Computed values

Al₂Lu₅YO₂ in I4/mmm was studied in MACE-MPA-0 (machine-learned potential), where its energy of formation equals -1.41 eV/atom.